Simulation summary

reaction H$_2$O* + F* → HF* + OH* on the Ru(0001) surface; r²SCAN+rVV10//rev-vdW-DF2 (remark: the same calculation in rev-vdW-DF2 missed its lab check; a lower minimum lies just before the saddle); activation barrier with respect to the separately adsorbed reactants: 0.32 eV